Relaxed structures from a DFT study of Cp adsorbed on Cu(111)

They can include metastable forms and reference structures, such as a clean host or a free molecule. Learned potentials proposed many of the starting structures, and made any amorphous part.

A slab (C5Cu64H5), relaxed in rev-vdW-DF2 with the first 32 atoms held:
74
Lattice="10.2041 0 0 -5.102 8.837 0 0 0 22.5" pbc="T T F"
Cu 1.276 0.736 6
Cu 3.826 0.736 6
Cu 6.378 0.736 6
Cu 8.929 0.736 6
Cu 0 2.946 6
Cu 2.551 2.946 6
Cu 5.102 2.946 6
Cu 7.653 2.946 6
Cu -1.276 5.155 6
Cu 1.275 5.155 6
Cu 3.826 5.155 6
Cu 6.378 5.155 6
Cu -2.551 7.364 6
Cu 0 7.364 6
Cu 2.551 7.364 6
Cu 5.102 7.364 6
Cu 0 0 8.083
Cu 2.551 0 8.083
Cu 5.102 0 8.083
Cu 7.653 0 8.083
Cu -1.276 2.209 8.083
Cu 1.275 2.209 8.083
Cu 3.826 2.209 8.083
Cu 6.378 2.209 8.083
Cu -2.551 4.418 8.083
Cu 0 4.418 8.083
Cu 2.551 4.418 8.083
Cu 5.102 4.418 8.083
Cu -3.827 6.628 8.083
Cu -1.276 6.628 8.083
Cu 1.276 6.628 8.083
Cu 3.826 6.628 8.083
Cu -0.036 1.493 10.139
Cu 2.523 1.492 10.139
Cu 1.241 3.706 10.127
Cu -2.585 5.905 10.139
Cu -0.03 5.907 10.129
Cu 2.514 5.907 10.128
Cu 5.071 5.905 10.137
Cu -3.859 8.119 10.143
Cu -1.304 8.125 10.142
Cu 3.79 8.123 10.139
Cu 5.086 1.505 10.195
Cu 7.603 1.503 10.189
Cu -1.326 3.693 10.163
Cu 3.814 3.689 10.168
Cu 6.342 3.678 10.196
Cu 1.24 8.134 10.156
Cu 3.756 0.743 12.183
Cu 8.919 0.744 12.181
Cu 1.235 0.758 12.21
Cu -0.013 2.974 12.182
Cu 2.48 2.974 12.184
Cu -1.302 5.201 12.182
Cu 1.233 5.18 12.203
Cu 3.768 5.201 12.184
Cu 6.338 5.214 12.176
Cu -2.596 7.39 12.208
Cu -0.055 7.362 12.184
Cu 2.522 7.361 12.183
Cu 5.063 7.388 12.211
Cu 6.338 0.693 12.272
Cu 5.014 2.996 12.314
Cu 7.66 2.999 12.296
C 6.289 1.044 14.421
C 5.158 1.933 14.455
C 7.471 1.857 14.45
C 7.08 3.225 14.451
C 5.635 3.27 14.462
H 8.482 1.488 14.626
H 4.129 1.626 14.645
H 7.728 4.065 14.699
H 5.044 4.152 14.708
H 1.154 8.829 14.702
